formula	symmetry	method	remark	result
half-Heusler LiMgSb	-	PET-OMAD-S (machine-learned potential)	-	Hill shear modulus 24.63 GPa; E_VRH 60.50 GPa; c11 64.29 GPa; c12 23.55 GPa; c44 27.96 GPa; Poisson's ratio νH in the Hill approximation 0.228
NaLi2Tl2Br5	Cm	PET-MAD-S 1.6 (machine-learned potential)	-	Hill shear modulus 7.58 GPa; E_VRH 20.15 GPa; max. Γ phonon freq. (computed cell) 319.5 1/cm; Poisson's ratio νH in the Hill approximation 0.328; polycrystalline longitudinal sound velocity 2.475 km s⁻¹; polycrystalline transverse sound velocity 1.251 km s⁻¹
RbBaCO3F	P-6m2	SevenNet-0+D3(BJ) (machine-learned potential)	doubtful: the cell is unstable against strain in DFT	Hill shear modulus 10.06 GPa; E_VRH 27.65 GPa; c11 54.27 GPa; c12 44.48 GPa; c13 12.98 GPa; c33 80.68 GPa
Lu2Pd2Ge	Immm	MACE-MPA-0 (machine-learned potential)	-	Hill shear modulus 31.18 GPa; E_VRH 85.02 GPa; Poisson's ratio νH in the Hill approximation 0.363; polycrystalline longitudinal sound velocity 3.695 km s⁻¹; polycrystalline transverse sound velocity 1.712 km s⁻¹; Debye characteristic temperature from elastic data 212.1 K
Al₃GaPSb₃	Amm2, orthorhombic	MACE-MPA-0 (machine-learned potential)	-	Hill shear modulus 27.25 GPa; E_VRH 70.25 GPa; max. Γ phonon freq. (computed cell) 375.2 1/cm; Poisson's ratio νH in the Hill approximation 0.289; empirical Vickers hardness estimate 4.115 GPa; polycrystalline longitudinal sound velocity 4.710 km s⁻¹
BeZn₂CdTe₄	P4̄2m, tetragonal	PET-OMat-S (machine-learned potential)	-	Hill shear modulus 21.39 GPa; E_VRH 55.22 GPa; c11 63.67 GPa; c12 34.73 GPa; c13 34.38 GPa; c33 61.71 GPa
CsRbLi₂SnSe₄	P2, monoclinic	PET-OMAD-S+D3(BJ) (machine-learned potential)	-	Hill shear modulus 12.25 GPa; E_VRH 30.66 GPa; Poisson's ratio νH in the Hill approximation 0.252; polycrystalline longitudinal sound velocity 2.863 km s⁻¹; polycrystalline transverse sound velocity 1.649 km s⁻¹; Debye characteristic temperature from elastic data 181.0 K
calcium scandate (CaSc₂O₄)	Fd3̄m, cubic	rigid-ion Morse (force field)	-	Hill shear modulus 42.28 GPa; E_VRH 115.9 GPa; c11 181.5 GPa; c12 133.9 GPa; c44 62.04 GPa; Poisson's ratio νH in the Hill approximation 0.371
BeZnSn₂P₂As₂	P1, triclinic	PET-OMat-S (machine-learned potential)	-	Hill shear modulus 38.83 GPa; E_VRH 96.30 GPa; Poisson's ratio νH in the Hill approximation 0.240; polycrystalline longitudinal sound velocity 4.899 km s⁻¹; polycrystalline transverse sound velocity 2.865 km s⁻¹; Debye characteristic temperature from elastic data 332.7 K
Y₃InC	Pm3̄m, cubic	GGA-PBEsol	-	Hill shear modulus 67.37 GPa; E_VRH 159.4 GPa; c11 180.9 GPa; c12 35.13 GPa; c44 63.94 GPa; Poisson's ratio νH in the Hill approximation 0.183
CoPtNiAl3	P4mm	MACE-MPA-0 (machine-learned potential)	-	Hill shear modulus 61.26 GPa; E_VRH 165.7 GPa; c11 243.9 GPa; c12 149.6 GPa; c13 173.6 GPa; c33 207.4 GPa
SrCaAgAs	F4̄3m, cubic	GGA-PBEsol	-	Hill shear modulus 27.41 GPa; E_VRH 68.56 GPa; c11 94.73 GPa; c12 21.38 GPa; c44 22.53 GPa; Poisson's ratio νH in the Hill approximation 0.251